Si(100)-(2×1), with one NH2 and one H on each dimer, and every NH2 on the same side of the row versus amorphous SiO2 with 4.1 OH per nm², initial uptake of RuO4 with no inhibitor, P_prec = 10 Pa
functional: transition-state theory on rev-vdW-DF2//r2SCAN+rVV10 (no better than guessing on published processes)
remark: this method missed its lab check on sticking probabilities; first steps on ideal surfaces, not a film's selectivity; one patch of a glass that a learned potential made; the limits are for a further step that takes 1 s or no time; the slab has a lower form; this approach missed its lab check on selectivity
lower bound on log10 of the nitrided Si to SiO2 uptake-rate ratio at 150 °C: 12.2
lower bound on log10 of the nitrided Si to SiO2 uptake-rate ratio at 250 °C: 10.7
lower bound on log10 of the nitrided Si to SiO2 uptake-rate ratio at 350 °C: 9.6
upper bound on the base-10 logarithm of the ratio of uptake rates on nitrided Si and on SiO2 at 150 °C: 24.7
upper bound on the base-10 logarithm of the ratio of uptake rates on nitrided Si and on SiO2 at 250 °C: 23.1
upper bound on the base-10 logarithm of the ratio of uptake rates on nitrided Si and on SiO2 at 350 °C: 21.9